DFT results

Crystal & Symmetry & Functional & Unit-cell edge length a [Å] & Density [g/cm³] & Average nearest-neighbour interatomic distance [Å] & d_min(O–first shell) [Å] & d_max from O to its first coordination shell [Å] & measured \\
\hline
FeO & Fm3̄m, cubic & DFT-LDA & 4.176 & 6.552 & 2.088 & 2.088 & 2.088 & a = 4.31 Å (wüstite, rock-salt, non-stoichiometric, iron-deficient), density 5.7 g/cm³ (wüstite) \\